Calculated properties

γ-magnesium orthosilicate, Co at the Si position, 1 in 8 by r2SCAN => ΔE_sub 6.59 eV
In3B2P2As3 [No. 8], Si at the As position (next to 1 B), 1 in 9 by BLYP (remark: doubtful: it includes the strain energy of another functional's geometry) => ΔE_sub 0.81 eV
RuAl2 [I4/mmm], Mg substituting for Al, 1 in 18 by r2SCAN => ΔE_sub 1.05 eV
TlInBr3 [No. 146], Hg at the In position (site 2 of 2), 1 in 6 by PBEsol => ΔE_sub 1.31 eV
ScInN2 [No. 26], Sn at the Sc position, 1 in 8 by r2SCAN => ΔE_sub 4.59 eV
LaTi3O7 [No. 11], S at the O position (site 5 of 7), 1 in 28 by WC (remark: doubtful: it includes the strain energy of another functional's geometry) => ΔE_sub 3.77 eV
cadmium stannate [No. 55], Cl at the O position (5-fold site), 1 in 16 by optB86b-vdW (remark: doubtful: it includes the strain energy of another functional's geometry) => ΔE_sub 2.22 eV
Cd2SSe [No. 25], Hg at the Cd position (site 5 of 6), 1 in 16 by PET-OMat-S (machine-learned potential) => ΔE_sub 0.97 eV